DFT results

Within ωB97M(2) with measured sublimation enthalpies, the reaction Mo(N(CH3)2)4(g) + 8/7 HCHO(g) → Mo(s) + 24/7 HN(CH3)2(g) + 4/7 HCN(g) + 8/7 CO(g) + 4/7 CH3(g) (remark: the same calculation in ωB97M-V missed its lab check) is found to have a ΔH(298 K) of reaction of -0.17 eV.